DFT results

We ran RPBE on a single Ru adatom on Mo(110) with Ru in a quarter of its top layer (remark: the same calculation in r2SCAN+rVV10 missed its lab check on metal adatoms; the added element's arrangement is assumed) and found that its adsorption energy from the free atom (negative if bound) is -5.774 eV.
When wurtzite GaN with Be on 25% of the cation sites and Hf on 25% of the cation sites (stress-free, one quasi-random Ga24Be12Hf12N48 cell, single domain) is calculated with DFT-r2SCAN (remark: not checked against measurements), the elastic constant C11 is 260 GPa, the elastic constant C12 is 127 GPa, the elastic constant C13 is 114 GPa, the elastic constant C33 is 253 GPa and the elastic constant C44 is 89 GPa.
When gaseous CoCl2(NH2)⁺ (sextet, cation of: amidodichlorocobalt) is calculated with PBE0-D3(BJ)//ωB97X-D3(BJ) (remark: the quartet is spin-contaminated, so the true gap may differ much), the electronic energy of the quartet relative to the sextet is 0.48 eV.
When Ta5B6 (Cmmm) (r2SCAN structure, axes a < c < b) is calculated with r²SCAN + spin-orbit coupling, the ballistic conductance per area (across the (001) plane) is 0.535 ×10¹⁵ S/m², the ballistic conductance per area (across the (100) plane) is 0.575 ×10¹⁵ S/m², the ballistic conductance per area (across the (010) plane) is 0.530 ×10¹⁵ S/m², the ballistic conductance per area (across the (110) plane) is 0.577 ×10¹⁵ S/m², the ballistic conductance per area (across the (101) plane) is 0.548 ×10¹⁵ S/m² and the ballistic conductance per area (across the (011) plane) is 0.535 ×10¹⁵ S/m².
When the reaction HCl(g) → HCl(surface, split or whole) on hydroxylated rutile SnO2(110), with 4.7 terminal OH and 4.7 bridging OH per nm², after adsorbing 1.6 HCl per nm² (in-plane supercell area: 1.29 nm2) is calculated with RPBE//r²SCAN+rVV10 (remark: not checked against measurements; sensitive to the slab's thickness), the mean reaction energy (from zero up to this coverage) is -0.70 eV and the mean reaction energy (from 0.8 per nm² up to this coverage) is -0.79 eV.
We ran HISS on C substituting for O in monoclinic HfO₂ (on O bonded to 3 Hf at 2.08 Å on average, magnetization 0 μB per cell at charge +2 and 1 μB per cell at charge +1, not the lowest-energy form at charge +2) (remark: one charge is never the lowest (negative U); the spin is unsure; a lower electronic state was found; the host also self-traps holes; such values missed their lab check) and found that its emission width at 0 K (hole capture at charge +1) is 0.58 eV.
When an In atom (bonded to 5 O and 1 H; to 6 O without the defect; 2.08 Å from the defect) at an O vacancy holding one H (charge +1; as H on metal; the missing O was bonded to 3 In and 1 Zn; nearest metals Zn at 1.9 Å, In at 2.2 Å, In at 2.4 Å, In at 2.6 Å and In at 3.5 Å) in amorphous indium gallium zinc oxide with an atomic ratio of In:Ga:Zn = 2:1:1 is calculated with HSE06 on r²SCAN geometries (remark: such values missed their lab check, which had only other elements; a learned potential made the glass), the quadrupole coupling C_Q of ¹¹⁵In is -245 MHz.
When the gas-phase conversion of SiCl₄ to SiCl₃OCH₃ via protonolysis by CH₃OH with release of HCl is calculated with ωB97X-D3(BJ), the activation entropy at 298 K and 1 bar (from separated reactants, singlet path) is -152.5 J/(mol K) and the zero-point contribution to the activation enthalpy (from separated reactants, singlet path) is -1.7 kJ/mol.
We ran r²SCAN+rVV10 on TiO₂:Al (rutile, 2 Al_Ti + 1 V_O in 16 f.u.) (lowest-energy configuration found, (001) film under +1% biaxial strain, space group Cm) (remark: not checked against measurements; the rutile cell can't hold a distortion that may lower it) and found that its share of O in the valence band edge is 0.97, its share of Ti in the conduction band edge is 0.95 and its share of O in the conduction band edge is 0.05.
We ran r²SCAN+rVV10 on the reaction O-MoCl4* + H2O + H2O → O-MoCl3(OH)* + HCl + H2O (co-reactant's ligand exchange; following O-H* + MoCl5 → O-MoCl4* + HCl; the grafted Mo is bonded to one O of the surface) on hydroxylated α-cristobalite SiO₂(101) with 4.9 single silanols per nm² (1.63 nm² simulation cell) (remark: this method missed its lab check on barriers; the saddle may be that of another motion) and found that its activation barrier (from an intermediate) is 0.89 eV, its transition-state energy (relative to the separated reactants) is -0.81 eV, its reverse barrier (from an intermediate) is 0.47 eV and its overall barrier (largest rise from any state to a later one, desorption included) is 1.79 eV.
We ran scalar-relativistic LDA on the Na + Al system (two neutral atoms in free space) (lowest-energy electronic solution found, vs. two non-interacting atoms) (remark: not checked against measurements) and found that its interaction energy (0.35 Å apart) is 957.2 eV, its interaction energy (0.4 Å apart) is 685.2 eV, its interaction energy (0.45 Å apart) is 509.7 eV, its interaction energy (0.5 Å apart) is 393.7 eV, its interaction energy (0.6 Å apart) is 257.5 eV and its interaction energy (0.7 Å apart) is 155.3 eV.
When a Ga atom (bonded to 4 O and 1 H; to 4 O without the defect; 1.79 Å from the defect) at interstitial H (charge -1; as H on metal; nearest metals Ga at 1.6 Å, Ga at 1.8 Å, Ga at 2.6 Å, Zn at 2.7 Å and Zn at 3.4 Å) in InGaZnO₄ in a low-density amorphous state at 5.24 g/cm³ is calculated with LAK on r²SCAN geometries (remark: such values missed their lab check; a learned potential made the glass; usually not the lowest form at this charge), the quadrupole coupling C_Q of ⁷¹Ga is 11.6 MHz.
When HBr adsorbed on Si-terminated Mo3Si(110) is calculated with rev-vdW-DF2 (remark: this method missed its lab check; some starts fell apart, so it may be short-lived), the adsorption energy (negative if bound) is -0.37 eV.
When H scission step SiH₃OC(CH₃)(CHC(CH₃)(O))* → SiH₂OC(CH₃)(CHC(CH₃)(O))* + H* on the Co/Si termination of CoSi₂(110) is calculated with harmonic transition-state theory on RPBE//rev-vdW-DF2 (remark: a lower, chelated state may have been missed; it probably has a faster way to split), the log10 of the forward rate constant in s⁻¹ (200 °C) is 8.8, the log10 of the forward rate constant in s⁻¹ (300 °C) is 9.4 and the log10 of the forward rate constant in s⁻¹ (400 °C) is 9.9.
We ran DFT (LDA) on TiO₂:Be,Ta (rutile, 1 Be_Ti + 2 Ta_Ti in 8 f.u.) (stress-free monoclinic cell (Cm), most stable ordering examined, axes of the rutile prototype with a ≤ b, constant-strain values for one domain at 0 K) (remark: the same calculation in r2SCAN+rVV10 missed its lab check; the rutile cell is partly reconstructed; the cell is polar, so this may be a frozen ferroelectric's response; undoped rutile TiO2 comes out much too soft) and found that its lowest principal static permittivity is 51.6, its middle principal static permittivity is 51.7 and its highest principal static permittivity is 104.
When Mn migration by the vacancy mechanism in WC (P-6m2) (on W's site, paired with a vacancy of W) is calculated with PBEsol on r²SCAN geometries (remark: not checked against measurements; activation energies built on it missed their lab check), the migration barrier (within the (001) plane) is 3.97 eV, the upper bound on the migration barrier (in all three dimensions) is 4.27 eV and the top of the highest hop in which the guest moves (above the lowest guest-vacancy pair) is 3.18 eV.